Simulation summary

TaRu3C (Pm-3m); r2SCAN+rVV10; magnetization M 0.00 μB per atom
Pd4S (P-421c); isotropic Eliashberg theory in r2SCAN; T<sub>c</sub> (isotropic Migdal–Eliashberg) 0.1 K
silicon monotelluride (R3m); r²SCAN; magnetization M 0.00 μB per atom
ReCoCs<sub>2</sub>O<sub>6</sub> (P1); r2SCAN+U; modulus of rigidity (G) 7 GPa; modulus of elasticity 18 GPa
ScGaAl2O6 (Pna21), (011) surface; r²SCAN; E<sub>surf</sub> 1.34 J/m^2
Hf2Te (Pnma); r²SCAN; magnetization M 0.00 μB per atom
NO<sub>4</sub>SF (R3m); rev-vdW-DF2; ρ 2.02 g/cm3; energy above the lowest-energy combination of other phases 53 meV atom⁻¹
Al<sub>9</sub>Sb<sub>7</sub>Te<sub>3</sub> (Cm); HSE; calculated E<sub>gap</sub> 0.53 eV
V<sub>3</sub>Hf<sub>4</sub>C<sub>3</sub>Cl<sub>7</sub>F (P3m1); r²SCAN; ρ 6.03 g/cm3; energy above the lowest-energy combination of other phases 70 meV atom⁻¹; N(E<sub>F</sub>) 0.07 per eV per atom
MgSb<sub>2</sub> (I4<sub>1</sub>22), temperature: 300, bands: hse06, carriers: holes, doping: 19; AMSET without the carriers' screening of phonons (r2SCAN's bands fitted to HSE06's, with spin-orbit coupling); Seebeck coefficient calculated with AMSET at 300 K and a hole concentration of 10¹⁹ cm⁻³ 306 μV K⁻¹; p-type PF_max (AMSET, 300 K) 39.2 μW/(cm K²); p-type PF_max (AMSET, best axis, 300 K) 42.3 μW/(cm K²); AMSET peak σS² along the most favorable axis divided by σS² along the least favorable axis at equal p-type doping and 300 K 1.3; ZT_max (p-type, T = 300 K, κ<sub>ph</sub> assumed) 0.68
Co7ZnB4 (Pmm2); r2SCAN+DMFT at 600 K with a fixed double counting; relative change in resistivity for a tenfold reduction in the assumed scattering rate 29 %; paramagnetic DMFT electronic thermal conductivity at 600 K 12.6 W/m·K
WZnN<sub>2</sub> (R3m); HSE; calculated E<sub>gap</sub> 0.45 eV